Pb21RhV6O28(PO4)7 (R3)
functional: r²SCAN+rVV10
formation energy: -2.01 eV/atom

GeS4SeZr2 (P2_1/m, no. 11)
functional: DFT-r2SCAN
volume: 25.6 Å³/atom

N5Ti4V (C2/m, no. 12)
functional: DFT-r2SCAN
shear modulus: 196 GPa
Young's modulus: 478 GPa

O8Ti3Zn2 (P6_3mc, no. 186), (11-22) surface plane
functional: DFT-r2SCAN
surface energy: 1.16 J/m2

LiMg6Y (P-43m, no. 215), compare: mixture
functional: PBEsol against the same mixture relaxed again
energy in PBEsol above the mixture of its competing phases: 50 meV per atom

CuHfHgLiO4 (P2/m, no. 10)
functional: DFT-HSE06
magnetic moment: 0.00 μB/atom

Al2O9Te3 (P6_3/m, no. 176)
functional: DFT-r2SCAN
density: 3.77 g/cm³
energy above competing phases: -1 meV/atom
cohesive energy: 4.70 eV/atom

NiAs-type titanium monoantimonide
functional: r²SCAN+rVV10
density: 6.46 g/cm³
energy above competing phases: -36 meV/atom
cohesive energy: 4.44 eV/atom
states at Fermi level: 0.76 per eV per atom

GdH6LiRb2 (Fm-3m, no. 225)
functional: DFT-HSE06
calculated least direct gap: 3.81 eV
calculated band gap with spin-orbit coupling: 3.27 eV

Ca3GeO5 (P4/ncc, no. 130)
functional: r²SCAN+rVV10
volume: 14.1 Å³/atom

AlPt2Zn (P2_1, no. 4)
functional: r²SCAN+rVV10
bulk modulus: 198 GPa

dinitrogen trioxide (N2O3) (P2_12_12_1, no. 19), F-on-O substitution (F_O)
functional: r²SCAN+rVV10, against HSE06's band edges
remark: relaxed again to a volume 13% smaller than its try's
defect's deepest level, from the nearer band edge: 0.77 eV
dopant donor level below the conduction-band bottom: 1.96 eV
defect's acceptor level, above the valence-band top: 2.20 eV

Bi3Li3O12Te2 (Ia-3d, no. 230), (110) surface plane
functional: DFT-PBEsol
surface energy: 0.74 J/m2

AlCs2GaTe4 (I-42m, no. 121)
functional: r²SCAN+rVV10
volume: 36.5 Å³/atom

MgN2Ti (Pmc2_1, no. 26), (010) surface plane
functional: RPBE
adsorption energy of H by RPBE: 0.19 eV

CdMg2Te3 (Cc, no. 9), Li-on-Mg substitution (Li_Mg)
functional: the study of a defect (r²SCAN+rVV10, against HSE06's band edges, with one trapped carrier's self-interaction removed)
dopant's formation energy in mid-gap: 0.19 eV

AsC2Cs (Cmcm, no. 63), isolated O solute atom
functional: DFT-r2SCAN
heat of solution of O on C's site: 3.33 eV
heat of solution of O on C's site at saturation: 6.67 eV
change of volume by one atom of O on C's site: -1.5 Å³

K7Mo3O13 (P-1, no. 2)
functional: r²SCAN+U
shear modulus: 12 GPa
Young's modulus: 31 GPa

Mg3Pd4Sb (Im-3m)
functional: DFT-r2SCAN
density: 7.89 g/cm³
energy above competing phases: 12 meV/atom
cohesive energy: 3.68 eV/atom
states at Fermi level: 0.36 per eV per atom

ClO3PbV (Pnma, no. 62)
functional: r²SCAN+rVV10
magnetic moment: 0.00 μB/atom

Y2SeS2 (Immm)
functional: r²SCAN+rVV10
magnetic moment: 0.00 μB/atom

zirconium diarsenide (ZrAs2) (Pnma, no. 62), (210) surface plane, slab: large
functional: RPBE
adsorption energy of H by RPBE: 0.10 eV
adsorption energy of OH by RPBE: -1.08 eV
adsorption energy of H less that of OH by RPBE: 1.19 eV

Y2GaSn (P21/m)
functional: DFT-PBEsol
density: 6.12 g/cm³
energy above competing phases: 0 meV/atom
states at Fermi level: 0.71 per eV per atom

Al3CdCsGe6Sn2Te4 (R-3m, no. 166)
functional: DFT-HSE06
calculated least direct gap: 0.94 eV

Cu12Co2Te13 (P1)
functional: DFT-r2SCAN
magnetic moment: 0.00 μB/atom

FeAl7Nb8O32 (Pm)
functional: DFT-HSE06
calculated band gap: 4.01 eV

Al7As6LiS2 (Pbam, no. 55)
functional: r²SCAN+rVV10
volume: 22.1 Å³/atom

Hf2ReZn (Fm-3m, no. 225), (210) surface plane
functional: DFT-PBEsol
surface energy: 2.36 J/m2

Sc2Ta2W3Re2 (P-3m1), (01-11) surface
functional: r²SCAN+rVV10
surface energy: 3.13 J/m2

Se2S7 (P3121)
functional: r²SCAN+rVV10
density: 2.55 g/cm³
energy above competing phases: 39 meV/atom
cohesive energy: 2.95 eV/atom

Ho6Ni16Si7 (Fm-3m, no. 225)
functional: DFT-r2SCAN
bulk modulus: 157 GPa

copper(II) chromate (CuCrO4) (P-1, no. 2)
functional: r²SCAN+U+rVV10
energy above competing phases: 26 meV/atom